Crystal	Symmetry	System	Method	Remark	Result
KBaSb	P63/mmc	-	HSE06	-	ΔHf -0.9 eV/atom
Y2Ir3Rh	R-3m	Co substituting for Rh, 1 in 4	HSE06	doubtful: it includes the strain energy of another functional's geometry	substitution energy E_sub 1.6 eV